Within binary-encounter-Bethe (BEB) theory on Hartree-Fock orbitals with an ωB97M-V threshold, gaseous Sb(NH2) (name: amidoantimony) (remark: not checked against measurements; a ground state's spin is unsure) is found to have a peak total electron-impact ionization cross section of 7.55 Å² and an electron energy at the peak of the ionization cross section of 58 eV.
Within DFT-r2SCAN, a Zn atom (bonded to 4 O at 1.90 to 2.10 Å) in amorphous In-Zn oxide (In:Zn = 1:2) (defect-free, quenched sample 2) (remark: such values missed their lab check; a learned potential made the glass) is found to have a quadrupole coupling C_Q of ⁶⁷Zn of -17.8 MHz and a field-gradient asymmetry η of 0.84.
three-coordinate N bonded to three C atoms in place of a dangling-bond Si near the boundary between SiO$_{2}$ and the ±(0001) faces of 4H-SiC (0.8 Å from the SiO$_{2}$/4H-SiC(0001) Si-face interface (interface 1), on the 4H-SiC side) was studied in DFT-HSE06 (remark: one site in one model), where its net spin moment (charge state -1) equals 1 μB, its length of the N atom's shortest bond, to C (charge state -1) equals 1.504 Å, its intrinsic atomic orbital (IAO) charge of the N atom (charge state -1) equals -0.34 e and its largest Hirshfeld spin of one atom, on N (charge state -1) equals 0.52 μB.
gaseous SnMe3(NEt2) (name: (diethylamido)trimethyltin) was studied in binary-encounter-Bethe (BEB) theory on Hartree-Fock orbitals with an ωB97M-V threshold (remark: not checked against measurements), where its peak total electron-impact ionization cross section equals 25.8 Å² and its electron energy at the peak of the ionization cross section equals 72 eV.
the reaction Me-amd* → CH3NC(CH3)NCH2* + H* on Rh(111) (Me-amd: N,N'-dimethylacetamidinate) was studied in rev-vdW-DF2 (remark: this method missed its lab check), where its activation barrier from the adsorbed reactant equals 0.46 eV.
Within ωB97M-V/SMD//B3LYP-D4, the formation of HfFCl(OH)$_{2}$ and Hf(OH)$_{4}$ from HCl and Hf(OH)$_{3}$(OHfF(OH)$_{2}$) in an aqueous medium (1 M undissociated species in pure water, implicit solvent only) (remark: checked against only a few measurements) is found to have a Gibbs energy of reaction at 25 °C of -29.3 kJ/mol and an electronic energy of reaction of -13.3 kJ/mol.
The C-vacancy pair (C$_{\mathrm{Al}}$–V$_{\mathrm{O}}$) in alpha-alumina [R$\bar{3}$c] (charge 0, spin 1/2, about C1 symmetry, nucleus: O with 1 C at 1.47 Å and 3 Al at 1.94 to 2.13 Å, 1.47 Å from the atom with the most spin) was studied in DFT-HSE06 (remark: this charge is never the stable one), where its principal ¹⁷O hyperfine value (smallest in size) equals -0.64 MHz, its principal ¹⁷O hyperfine value (middle in size) equals -2.08 MHz, its principal ¹⁷O hyperfine value (largest in size) equals -25.7 MHz and its core-polarization part of the isotropic ¹⁷O hyperfine coupling equals 4.29 MHz.
tetragonal (P42/nmc) HfO2 with Sn on 3.12% of the cation sites and uncompensated vacancies on 1.56% of the O sites (stress-free, one quasi-random Hf31SnO63 cell) was studied in r2SCAN+rVV10 (remark: this method missed its lab check; the cell is held, and may deform if free; linear only in small fields; functionals disagree widely), where its mean static permittivity (at fixed strain) equals 99.0, its lowest principal static permittivity (at fixed strain) equals 18.2, its middle principal static permittivity (at fixed strain) equals 88.4 and its highest principal static permittivity (at fixed strain) equals 190.4.